Computed values

Formula  Symmetry  System  experiment  Theory  Result
rhombohedral MgCd3Zn3S7  R3m  -  -  PBEsol  conduction-band effective mass 0.16 m₀
GeBiF5  C2/c  -  -  r2SCAN  hole effective mass (harmonic mean over directions) 1.040 m₀
Ta2W2Mo  I4mm  +1% uniaxial strain along [100]  -  EAM (force field)  strain energy Es 1.254 meV atom⁻¹; σ (uniaxial, tension positive) 2.412 GPa
rhombohedral TaBSe  R-3m  -  -  LDA  average volume per atom 14.4 Å³/atom
orthorhombic FeSbS  Pmn21  -  -  PBEsol  E_form -0.39 eV/atom
trigonal Ti3Te5Se  P31m  -  -  rVV10  density of states within about 0.4 eV of the Fermi energy 0.554 states/eV per atom; isotropic shear modulus μ (Hill approximation) 19.21 GPa; E_Hill 48.37 GPa; highest Gamma-point phonon wavenumber of the calculated cell 256.7 cm^-1; enthalpy of mixing ΔH_mix from the P-3m1 end members TiTe2 and TiSe2 4.207 meV atom⁻¹; isotropic Poisson ratio (VRH) 0.259
orthorhombic La2Au3Cu  Pmm2  -  -  PBEsol  average volume per atom 22.6 Å³/atom
hexagonal HoCo3B2  P6/mmm  +1.5% uniaxial strain along [11-20]  unstrained HoCo3B2 (phase not stated): ordered moment 5.08 μB (for Ho, 4.5 K, neutron diffraction)  OFR2  highest spin magnetic moment among all atomic sites 3.771 μ_B
orthorhombic TlGa3O4Cl4  Fmm2  -  -  rVV10  conduction-band effective mass 0.29 m₀
orthorhombic Mg2SnO4 (magnesium orthostannate)  Cmc21  -  -  PBEsol  calculated electronic band gap 2.56 eV
cubic Ba2ErPO6  Fm-3m  -  -  MACE-MPA-0 (machine-learned potential)  longitudinal sound velocity vl (polycrystalline) 5.804 km/s; isotropic aggregate VS 3.408 km/s; ΘD (elastic) 478.4 K
monoclinic PtSnS2Se  C2/m  -  -  optB88-vdW  average volume per atom 25.6 Å³/atom